Computed values

crystal & symmetry & system & functional & remark & defect formation energy [eV] \\
\hline
Ge3C & P63mc & neutral Ge vacancy (next to 1 C), 32-atom cell, C-rich & PBEsol & - & 0.85 \\
ordered Sn0.5Si0.5C & P-4m2 & neutral silicon vacancy, 32-atom cell, from the pure elements & MS2 & doubtful: it includes the strain energy of another functional's geometry & 7.09 \\
In2GaAl3N6 & P3m1 & neutral In-on-Al antisite (site 2 of 3), 36-atom cell, from the pure elements & PBE+D3(BJ) & doubtful: it includes the strain energy of another functional's geometry & 2.66 \\
ordered Ge0.3Si0.7 & C2 & neutral germanium on the silicon site (site 3 of 4), 30-atom cell, Ge-rich & LDA & doubtful: it includes the strain energy of another functional's geometry & -0.01 \\
TaSnSe4 & P-3m1 & neutral tin self-interstitial, 24-atom cell, from the pure elements & optB88-vdW & doubtful: it includes the strain energy of another functional's geometry & 1.36 \\
LiBr & I4/mmm & neutral bromine vacancy, under +2% of biaxial strain in the (001) plane, 32-atom cell, Br-rich & PBE & - & 4.13 \\
WS2 & - & neutral tungsten vacancy in a sheet, 36-atom cell, S-rich & LDA & doubtful: it includes the strain energy of another functional's geometry & 4.09 \\
ordered Sb2Se1.5Te1.5 & Pm & neutral selenium on the antimony site (next to 4 Se and 2 Te), 40-atom cell, from the pure elements & PBE & doubtful: it includes the strain energy of another functional's geometry & 1.01 \\
ordered Ga0.8Al0.2As & Imm2 & neutral arsenic vacancy (next to 1 Al and 3 Ga), 30-atom cell, from the pure elements & MACE-MPA-0 (machine-learned potential) & - & 2.83 \\
ordered W0.75Mo0.25S2 & P-6m2 & neutral copper at an interstitial site, 48-atom cell, from the pure elements & PET-OMat-S+D3(BJ) (machine-learned potential) & - & 1.06 \\
ordered Sn0.5Ge0.5P0.5As0.5 & Cm & neutral germanium self-interstitial, 36-atom cell, from the pure elements & PBEsol & doubtful & 1.38 \\
Nb2CN & R-3m & neutral carbon on the nitrogen site, 28-atom cell, from the pure elements & r²SCAN & - & 1.12 \\
PbFCl-type ZrOS & - & neutral oxygen self-interstitial, 24-atom cell, from the pure elements & revPBE & doubtful: it includes the strain energy of another functional's geometry & 0.40 \\
sinoite (Si2N2O) & - & neutral silicon vacancy, 30-atom cell, from the pure elements & PET-OMat-S (machine-learned potential) & - & 12.73 \\
In5AlN6 & P3m1 & neutral In vacancy (site 2 of 5), 36-atom cell, from the pure elements & PBE & - & 6.01 \\
AuSn & Cmcm & neutral Au-on-Sn antisite, under -1.5% of biaxial strain in the (11-20) plane, 32-atom cell, Sn-rich & WC & doubtful: it includes the strain energy of another functional's geometry & 1.09 \\
Sr2HfSnO6 & I4/m & neutral Sr vacancy, 30-atom cell, from the pure elements & PBEsol & - & 9.20 \\
V2MoRu & Fm-3m & neutral molybdenum on the ruthenium site, 32-atom cell, from the pure elements & PBEsol & - & 0.40 \\
NiAs-type PtSb & P63/mmc & neutral boron at an interstitial site, 32-atom cell, Sb-rich & PBE & - & 2.43 \\
Ge2Si & F222 & neutral silicon on the germanium site (next to 2 Ge and 2 Si), under -1% of biaxial strain in the (110) plane ({100} on the underlying cubic axes), 30-atom cell, Si-rich & PBEsol & - & 0.01 \\
TiMoN2 & P3m1 & neutral nitrogen vacancy (site 2 of 4), 32-atom cell, from the pure elements & r²SCAN & doubtful: it includes the strain energy of another functional's geometry & 3.21 \\
SnHf2SiO8 & Imm2 & neutral Hf vacancy (site 2 of 2), 24-atom cell, from the pure elements & PBEsol & - & 16.61 \\
SnGe2SeTe2 & Cm & neutral Te vacancy (site 2 of 2), 24-atom cell, from the pure elements & PBE & doubtful: it includes the strain energy of another functional's geometry & 2.10 \\
zinc blende AlAs & F-43m & neutral aluminum vacancy, 32-atom cell, As-rich & PBE+D3(BJ) & - & 3.29 \\